Simulation summary

BEEF-vdW run on ZrCuAl2 (space group C2/m), tantalum-on-zirconium substitution (Ta_{Zr}) (16-fold site), substituted fraction x = 1/9 finished: average DOS within approximately ±0.4 eV of the Fermi level = 0.307 states/eV per atom
DFT-PBEsol run on NbFe2Pd9 (space group P4/mmm), neutral B interstitial, 48-atom cell (remark: not the ground state) finished: largest atomic shift in the host crystal = 0.139 Å
DFT (r2SCAN) run on ε-iron monosilicide, (001) facet, film 4.4 angstroms in thickness finished: average nearest-neighbor distance = 2.319 Å, separation of the film's two opposite outermost atomic planes = 3.163 Å, shortest interatomic distance = 2.280 Å
vdW-DF2 run on ZrIrSi (space group Pnma), (100) facet, film 6.5 angstroms in thickness finished: work function = 4.51 eV